Computed values

## rock-salt lutetium bismuthide in #225
r2SCAN+rVV10 results
density ρ: 10.87 g/cm³
E_compound − E_competing phases: -300 meV atom⁻¹
E_coh: 4.50 eV atom⁻¹
total DOS at the Fermi energy: 0.11 per eV per atom

## Mg5InGa in #123
DFT (r2SCAN) results
density ρ: 3.30 g/cm³
E_coh: 2.10 eV atom⁻¹
total DOS at the Fermi energy: 0.303 per eV per atom

## CsHI2 in #140
rev-vdW-DF2 results
density ρ: 3.95 g/cm³
E_compound − E_competing phases: 40 meV atom⁻¹

## ordered MgIrSb0.5As0.5 in #115
DFT (r2SCAN) results
density ρ: 9.24 g/cm³
E_compound − E_competing phases: 166 meV atom⁻¹
E_coh: 4.22 eV atom⁻¹
total DOS at the Fermi energy: 0.61 per eV per atom